Relaxed structures from a DFT study of Cr at the coincidence interface of Ru(0001) with N-terminated TiN(111)

They can include metastable forms and reference structures, such as a clean host or a free molecule. Learned potentials proposed many of the starting structures, and made any amorphous part.

A slab (CrN52Ru95Ti39, net moment 0.3 μB), relaxed in r2SCAN with the first 42 atoms held:
187
Lattice="10.8172 0 0 -5.4086 9.368 0 0 0 32.32" pbc="T T F"
Ti 9.144 0.447 12.426
Ti 2.055 4.119 12.426
Ti -0.004 6.265 12.419
Ti 2.906 6.959 12.419
Ti -2.037 8.423 12.426
Ti 0.85 9.132 12.419
Ti 4.148 1.972 12.506
Ti 7.049 2.635 12.461
Ti -0.861 3.333 12.506
Ti 4.997 4.84 12.461
Ti -2.885 5.514 12.461
Ti 5.874 7.683 12.506
Ti 1.251 1.207 12.551
N 6.66 4.33 13.327
N 5.814 1.442 13.391
N 8.689 2.129 13.389
N 3.739 3.672 13.389
N -1.234 5.041 13.391
N 4.582 6.506 13.391
N -3.267 7.187 13.389
N 2.965 0.698 13.546
N 0.834 2.946 13.546
N 1.654 5.78 13.539
N -0.399 7.939 13.539
N 2.498 8.637 13.539
N 5.362 9.345 13.546
Ru 1.289 4.349 15.199
Ru -1.455 8.971 15.199
Ru 3.919 9.037 15.199
Ru 2.671 1.917 15.264
Ru 5.382 1.933 15.306
Ru 8.087 2.047 15.318
Ru -0.074 2.081 15.264
Ru 3.969 4.234 15.318
Ru 6.66 4.33 15.319
Ru -1.444 4.422 15.306
Ru 2.573 6.64 15.287
Ru 5.222 6.634 15.306
Ru -2.895 6.707 15.318
Ru -0.114 6.713 15.287
Ru -4.252 8.99 15.264
Ru 1.293 9.004 15.287
N 0.007 0.009 6.517
N 2.911 0.729 6.518
N 5.824 1.448 6.506
N 8.743 2.166 6.507
N 0.835 2.884 6.517
N 3.744 3.607 6.507
N 6.659 4.33 6.499
N -1.245 5.047 6.505
N 1.667 5.767 6.503
N 4.582 6.494 6.506
N -3.325 7.216 6.507
N -0.417 7.935 6.503
N 2.503 8.655 6.503
Ti 1.251 7.452 7.243
Ti 4.575 0.246 7.26
Ti 7.489 0.969 7.253
Ti -0.415 1.687 7.272
Ti 2.5 2.409 7.272
Ti 5.41 3.13 7.253
Ti 8.322 3.847 7.253
Ti 0.421 4.567 7.26
Ti 3.334 5.292 7.253
Ti 6.246 6.011 7.253
Ti -1.662 6.728 7.253
Ti 4.165 8.176 7.26
Ti -3.741 8.892 7.273
N 9.162 0.487 8.803
N 1.251 1.207 8.825
N 4.157 1.929 8.804
N 7.078 2.651 8.793
N -0.827 3.362 8.804
N 2.081 4.084 8.803
N 4.997 4.807 8.794
N -2.913 5.531 8.794
N 0.001 6.249 8.787
N 2.918 6.971 8.788
N 5.832 7.698 8.805
N -2.081 8.418 8.803
N 0.834 9.136 8.788
Ti 0.008 0.006 9.946
Ti 2.913 0.732 9.946
Ti 5.809 1.436 9.916
Ti 8.737 2.157 9.917
Ti 0.832 2.884 9.946
Ti 3.739 3.617 9.917
Ti 6.66 4.33 9.888
Ti -1.226 5.04 9.916
Ti 1.672 5.783 9.905
Ti 4.578 6.513 9.916
Ti -3.315 7.215 9.917
Ti -0.405 7.922 9.905
Ti 2.486 8.652 9.905
N 4.578 0.24 11.143
N 7.492 0.962 11.126
N 5.406 3.124 11.11
N 8.33 3.847 11.11
N 0.425 4.571 11.142
N 3.326 5.293 11.126
N 6.242 6.018 11.11
N -1.657 6.735 11.126
N 1.251 7.452 11.138
N 4.159 8.178 11.142
N -0.403 1.688 11.176
N 2.495 2.399 11.176
N -3.747 8.902 11.177
Ru -0.107 0.436 17.339
Ru 2.595 0.418 17.335
Ru 5.294 0.414 17.345
Ru 8.018 0.429 17.338
Ru 1.262 2.766 17.334
Ru -0.085 5.107 17.346
Ru 2.602 5.103 17.334
Ru -1.46 7.457 17.335
Ru 1.251 7.453 17.337
Ru 3.949 7.471 17.348
Ru -1.436 2.775 17.368
Ru 3.951 2.75 17.365
Ru 6.664 2.776 17.372
Ru -2.814 5.112 17.373
Ru 5.31 5.103 17.371
Ru -4.174 7.465 17.368
Ru -0.097 1.991 19.489
Ru 2.604 1.981 19.488
Ru 5.314 1.984 19.481
Ru 8.015 1.993 19.482
Ru -1.454 4.338 19.484
Ru 1.257 4.327 19.471
Ru 3.959 4.322 19.482
Ru 6.659 4.33 19.493
Ru -2.812 6.671 19.484
Ru -0.105 6.671 19.465
Ru 2.604 6.669 19.464
Ru 5.3 6.668 19.482
Ru -4.164 9.016 19.488
Ru -1.459 9.01 19.471
Ru 1.253 9.016 19.463
Ru 3.954 9.02 19.486
Ru -0.114 0.42 21.648
Ru 2.602 0.428 21.638
Ru 5.308 0.425 21.635
Ru 8.02 0.419 21.638
Ru -1.452 2.766 21.631
Ru 1.25 2.77 21.638
Ru 3.953 2.767 21.632
Ru 6.659 2.767 21.637
Ru -2.807 5.112 21.638
Ru -0.1 5.114 21.635
Ru 2.6 5.113 21.63
Ru 5.303 5.113 21.636
Ru -4.163 7.457 21.631
Ru -1.452 7.457 21.631
Ru 1.253 7.455 21.623
Ru 3.951 7.465 21.642
Ru -0.111 1.985 23.766
Ru 2.602 1.99 23.768
Ru 5.302 1.99 23.766
Ru 8.019 1.985 23.763
Ru -1.455 4.327 23.762
Ru 1.249 4.33 23.765
Ru 3.952 4.327 23.765
Ru 6.657 4.331 23.77
Ru -2.81 6.675 23.761
Ru -0.1 6.675 23.76
Ru 2.599 6.681 23.762
Ru 5.306 6.682 23.764
Ru -4.167 9.009 23.766
Ru -1.456 9.015 23.766
Ru 1.256 9.008 23.762
Cr 3.953 9.015 23.793
Ru -0.131 0.409 25.785
Ru 2.611 0.424 25.808
Ru 5.3 0.42 25.806
Ru 8.04 0.41 25.781
Ru -1.455 2.775 25.808
Ru 1.251 2.78 25.809
Ru 3.954 2.768 25.815
Ru 6.66 2.779 25.804
Ru -2.806 5.112 25.807
Ru -0.1 5.115 25.808
Ru 2.591 5.107 25.806
Ru 5.314 5.107 25.804
Ru 1.244 7.45 25.806
Ru -4.156 7.451 25.808
Ru -1.452 7.455 25.808
Ru 3.952 7.488 25.781

A slab (CrN52Ru95Ti39, net moment 1.2 μB), relaxed in r2SCAN with the first 42 atoms held:
187
Lattice="10.8172 0 0 -5.4086 9.368 0 0 0 32.32" pbc="T T F"
Ti 9.144 0.447 12.426
Ti 2.055 4.119 12.426
Ti -0.004 6.265 12.419
Ti 2.906 6.959 12.419
Ti -2.037 8.423 12.426
Ti 0.85 9.132 12.419
Ti 4.148 1.972 12.506
Ti 7.049 2.635 12.461
Ti -0.861 3.333 12.506
Ti 4.997 4.84 12.461
Ti -2.885 5.514 12.461
Ti 5.874 7.683 12.506
Ti 1.251 1.207 12.551
N 6.66 4.33 13.327
N 5.814 1.442 13.391
N 8.689 2.129 13.389
N 3.739 3.672 13.389
N -1.234 5.041 13.391
N 4.582 6.506 13.391
N -3.267 7.187 13.389
N 2.965 0.698 13.546
N 0.834 2.946 13.546
N 1.654 5.78 13.539
N -0.399 7.939 13.539
N 2.498 8.637 13.539
N 5.362 9.345 13.546
Ru 1.289 4.349 15.199
Ru -1.455 8.971 15.199
Ru 3.919 9.037 15.199
Ru 2.671 1.917 15.264
Ru 5.382 1.933 15.306
Ru 8.087 2.047 15.318
Ru -0.074 2.081 15.264
Ru 3.969 4.234 15.318
Ru 6.66 4.33 15.319
Ru -1.444 4.422 15.306
Ru 2.573 6.64 15.287
Ru 5.222 6.634 15.306
Ru -2.895 6.707 15.318
Ru -0.114 6.713 15.287
Ru -4.252 8.99 15.264
Ru 1.293 9.004 15.287
N 0.007 0.008 6.517
N 2.911 0.729 6.517
N 5.824 1.448 6.505
N 8.743 2.166 6.507
N 0.835 2.884 6.517
N 3.744 3.607 6.507
N 6.66 4.33 6.499
N -1.245 5.047 6.505
N 1.667 5.767 6.503
N 4.581 6.494 6.506
N -3.325 7.216 6.508
N -0.417 7.935 6.503
N 2.502 8.655 6.503
Ti 1.251 7.452 7.243
Ti 4.575 0.246 7.26
Ti 7.489 0.969 7.253
Ti -0.415 1.687 7.272
Ti 2.499 2.409 7.272
Ti 5.411 3.131 7.252
Ti 8.322 3.848 7.252
Ti 0.421 4.567 7.26
Ti 3.334 5.292 7.253
Ti 6.245 6.011 7.253
Ti -1.662 6.728 7.253
Ti 4.165 8.176 7.26
Ti -3.741 8.893 7.272
N 9.162 0.487 8.803
N 1.251 1.207 8.825
N 4.157 1.929 8.804
N 7.078 2.651 8.793
N -0.827 3.363 8.804
N 2.081 4.084 8.803
N 4.997 4.807 8.793
N -2.913 5.531 8.793
N 0.001 6.249 8.787
N 2.918 6.972 8.787
N 5.832 7.697 8.804
N -2.081 8.418 8.803
N 0.834 9.137 8.787
Ti 0.008 0.006 9.946
Ti 2.912 0.731 9.946
Ti 5.809 1.436 9.916
Ti 8.737 2.157 9.917
Ti 0.833 2.884 9.945
Ti 3.739 3.617 9.917
Ti 6.659 4.33 9.888
Ti -1.226 5.04 9.916
Ti 1.672 5.783 9.904
Ti 4.578 6.513 9.916
Ti -3.315 7.215 9.917
Ti -0.405 7.922 9.904
Ti 2.486 8.652 9.905
N 4.578 0.24 11.142
N 7.492 0.962 11.126
N 5.406 3.124 11.11
N 8.33 3.847 11.11
N 0.425 4.571 11.142
N 3.326 5.293 11.126
N 6.242 6.018 11.11
N -1.657 6.735 11.126
N 1.251 7.452 11.138
N 4.159 8.178 11.142
N -0.404 1.688 11.176
N 2.495 2.399 11.176
N -3.747 8.902 11.176
Ru -0.106 0.437 17.336
Ru 2.594 0.418 17.336
Ru 5.296 0.414 17.346
Ru 8.016 0.429 17.336
Ru 1.261 2.765 17.337
Ru -0.086 5.107 17.348
Ru 2.603 5.103 17.337
Ru -1.46 7.456 17.336
Ru 1.25 7.453 17.335
Ru 3.948 7.468 17.347
Ru -1.436 2.776 17.365
Ru 3.951 2.751 17.364
Ru 6.664 2.775 17.379
Ru -2.813 5.112 17.373
Ru 5.308 5.103 17.373
Ru -4.174 7.464 17.364
Ru -0.097 1.992 19.49
Ru 2.603 1.98 19.489
Ru 5.313 1.982 19.484
Ru 8.015 1.992 19.483
Ru -1.454 4.337 19.49
Ru 1.256 4.327 19.473
Ru 3.958 4.322 19.491
Ru 6.659 4.329 19.494
Ru -2.813 6.672 19.483
Ru -0.105 6.671 19.467
Ru 2.603 6.668 19.467
Ru 5.299 6.667 19.483
Ru -4.165 9.014 19.491
Ru -1.459 9.008 19.471
Ru 1.252 9.015 19.473
Ru 3.953 9.018 19.471
Ru -0.106 0.426 21.639
Ru 2.604 0.426 21.638
Ru 5.307 0.422 21.633
Ru 8.009 0.422 21.628
Ru -1.453 2.77 21.63
Ru 1.248 2.771 21.637
Ru 3.952 2.768 21.63
Ru 6.658 2.767 21.647
Ru -2.805 5.112 21.635
Ru -0.102 5.112 21.64
Ru 2.599 5.111 21.636
Ru 5.302 5.11 21.635
Ru -4.161 7.452 21.633
Ru -1.453 7.455 21.63
Ru 1.248 7.454 21.63
Ru 3.949 7.453 21.634
Ru -0.101 1.987 23.767
Ru 2.595 1.987 23.767
Ru 5.314 1.992 23.763
Ru 8 1.992 23.762
Ru -1.459 4.327 23.774
Ru 1.247 4.33 23.768
Ru 3.955 4.326 23.775
Ru 6.656 4.317 23.766
Ru -2.807 6.676 23.765
Ru -0.103 6.671 23.769
Ru 2.598 6.67 23.769
Ru 5.301 6.675 23.765
Ru -4.161 9.014 23.764
Ru -1.459 9.01 23.763
Ru 1.248 9.017 23.773
Ru 3.952 9.01 23.763
Ru -0.109 0.429 25.809
Ru 2.606 0.43 25.81
Ru 5.288 0.404 25.813
Ru 8.026 0.403 25.813
Ru -1.428 2.763 25.812
Ru 1.247 2.769 25.817
Ru 3.925 2.761 25.813
Ru -2.798 5.137 25.812
Ru -0.108 5.111 25.819
Ru 2.603 5.108 25.818
Ru 5.296 5.137 25.812
Ru -4.162 7.446 25.807
Ru -1.452 7.452 25.814
Ru 1.248 7.457 25.816
Ru 3.947 7.45 25.815
Cr 6.656 2.768 25.908

A slab (CrN52Ru96Ti39, net moment 2.7 μB), relaxed in r2SCAN with the first 42 atoms held:
188
Lattice="10.8172 0 0 -5.4086 9.368 0 0 0 32.32" pbc="T T F"
Ti 9.144 0.447 12.426
Ti 2.055 4.119 12.426
Ti -0.004 6.265 12.419
Ti 2.906 6.959 12.419
Ti -2.037 8.423 12.426
Ti 0.85 9.132 12.419
Ti 4.148 1.972 12.506
Ti 7.049 2.635 12.461
Ti -0.861 3.333 12.506
Ti 4.997 4.84 12.461
Ti -2.885 5.514 12.461
Ti 5.874 7.683 12.506
Ti 1.251 1.207 12.551
N 6.66 4.33 13.327
N 5.814 1.442 13.391
N 8.689 2.129 13.389
N 3.739 3.672 13.389
N -1.234 5.041 13.391
N 4.582 6.506 13.391
N -3.267 7.187 13.389
N 2.965 0.698 13.546
N 0.834 2.946 13.546
N 1.654 5.78 13.539
N -0.399 7.939 13.539
N 2.498 8.637 13.539
N 5.362 9.345 13.546
Ru 1.289 4.349 15.199
Ru -1.455 8.971 15.199
Ru 3.919 9.037 15.199
Ru 2.671 1.917 15.264
Ru 5.382 1.933 15.306
Ru 8.087 2.047 15.318
Ru -0.074 2.081 15.264
Ru 3.969 4.234 15.318
Ru 6.66 4.33 15.319
Ru -1.444 4.422 15.306
Ru 2.573 6.64 15.287
Ru 5.222 6.634 15.306
Ru -2.895 6.707 15.318
Ru -0.114 6.713 15.287
Ru -4.252 8.99 15.264
Ru 1.293 9.004 15.287
Cr 7.076 2.646 5.493
N 5.917 1.532 6.419
N 8.62 2.2 6.419
N 6.689 4.206 6.415
N -0.003 0.021 6.492
N 2.927 0.728 6.493
N 0.806 2.872 6.494
N 3.747 3.597 6.537
N -1.255 5.046 6.534
N 1.667 5.765 6.482
N 4.604 6.471 6.483
N -3.334 7.198 6.483
N -0.411 7.963 6.477
N 2.508 8.661 6.529
Ti 6.257 5.988 7.242
Ti 4.584 0.26 7.255
Ti -0.437 1.686 7.259
Ti 2.466 2.391 7.284
Ti 0.439 4.568 7.278
Ti 3.325 5.304 7.271
Ti -1.657 6.763 7.264
Ti 1.244 7.436 7.261
Ti 4.193 8.154 7.272
Ti -3.743 8.89 7.265
Ti 7.519 0.849 7.472
Ti 5.292 3.156 7.475
Ti 8.412 3.93 7.476
N -2.074 8.419 8.749
N 0.832 9.149 8.745
N 9.157 0.496 8.763
N 1.243 1.21 8.773
N 4.166 1.924 8.762
N 7.076 2.651 8.845
N -0.842 3.355 8.763
N 2.064 4.085 8.78
N 5.01 4.799 8.757
N -2.921 5.524 8.755
N 0.01 6.262 8.761
N 2.923 6.957 8.762
N 5.83 7.69 8.753
Ti 2.907 0.749 9.939
Ti 0.806 2.892 9.947
Ti 6.659 4.317 9.946
Ti -1.212 5.067 9.948
Ti 1.671 5.787 9.913
Ti 4.579 6.489 9.915
Ti -3.298 7.217 9.908
Ti -0.385 7.94 9.91
Ti 2.494 8.625 9.947
Ti 5.407 9.361 9.937
Ti 5.821 1.44 9.965
Ti 8.728 2.155 9.968
Ti 3.705 3.612 9.955
N 4.57 0.24 11.142
N 7.492 0.955 11.143
N 5.397 3.128 11.124
N 8.335 3.853 11.123
N 0.424 4.574 11.149
N 3.322 5.294 11.131
N 6.245 6.023 11.106
N -1.658 6.743 11.125
N 1.249 7.446 11.148
N 4.168 8.171 11.142
N -0.401 1.683 11.175
N 2.486 2.394 11.177
N -3.749 8.9 11.16
Ru -0.104 0.437 17.336
Ru 2.595 0.418 17.337
Ru 5.296 0.414 17.346
Ru 8.018 0.43 17.336
Ru 1.262 2.765 17.337
Ru -0.083 5.107 17.346
Ru 2.604 5.104 17.336
Ru -1.458 7.456 17.335
Ru 1.251 7.452 17.333
Ru 3.95 7.469 17.347
Ru -1.435 2.775 17.364
Ru 3.952 2.75 17.364
Ru 6.665 2.775 17.373
Ru -2.813 5.112 17.373
Ru 5.311 5.103 17.373
Ru -4.172 7.464 17.365
Ru -0.094 1.991 19.492
Ru 2.606 1.98 19.491
Ru 5.316 1.983 19.484
Ru 8.018 1.994 19.484
Ru -1.451 4.337 19.485
Ru 1.259 4.326 19.472
Ru 3.961 4.322 19.485
Ru 6.662 4.33 19.495
Ru -2.811 6.672 19.485
Ru -0.102 6.671 19.466
Ru 2.607 6.668 19.466
Ru 5.303 6.668 19.485
Ru -4.162 9.015 19.491
Ru -1.456 9.009 19.472
Ru 1.255 9.016 19.466
Ru 3.957 9.02 19.471
Ru -0.1 0.426 21.64
Ru 2.607 0.426 21.641
Ru 5.311 0.424 21.637
Ru 8.014 0.424 21.632
Ru -1.449 2.769 21.634
Ru 1.253 2.771 21.641
Ru 3.957 2.767 21.634
Ru 6.663 2.768 21.639
Ru -2.802 5.113 21.639
Ru -0.096 5.114 21.637
Ru 2.602 5.113 21.633
Ru 5.308 5.112 21.639
Ru -4.156 7.455 21.635
Ru -1.448 7.455 21.633
Ru 1.253 7.453 21.626
Ru 3.955 7.454 21.637
Ru -0.099 1.988 23.771
Ru 2.604 1.988 23.771
Ru 5.309 1.988 23.769
Ru 8.015 1.988 23.768
Ru -1.451 4.33 23.769
Ru 1.253 4.33 23.767
Ru 3.956 4.33 23.768
Ru 6.661 4.331 23.771
Ru -2.804 6.674 23.769
Ru -0.099 6.673 23.767
Ru 2.604 6.672 23.767
Ru 5.309 6.673 23.769
Ru -4.156 9.015 23.771
Ru -1.452 9.014 23.767
Ru 1.254 9.014 23.767
Ru 3.957 9.014 23.767
Ru -0.097 0.427 25.817
Ru 2.606 0.429 25.817
Ru 5.313 0.425 25.814
Ru 8.014 0.426 25.814
Ru -1.45 2.77 25.813
Ru 1.253 2.769 25.817
Ru 3.958 2.768 25.813
Ru 6.663 2.768 25.812
Ru -2.801 5.112 25.812
Ru -0.098 5.115 25.814
Ru 2.605 5.112 25.814
Ru 5.309 5.112 25.812
Ru -4.155 7.454 25.814
Ru -1.449 7.454 25.814
Ru 1.254 7.453 25.812
Ru 3.955 7.452 25.814
